Simulation summary

O DB with two Hf back bonds near the amorphous HfO$_{2}$/monolayer WS$_{2}$ interface, d$_{int}$ = 1.2 Å (in a-HfO$_{2}$, from interface #2) / HISS (remark: one site in one model; the defect moves or rebonds away from this site; the same calculation in HSE06 missed its lab check) / energy separation from the monolayer WS$_{2}$ VBM up to the (+1/-1) transition level: 0.20 eV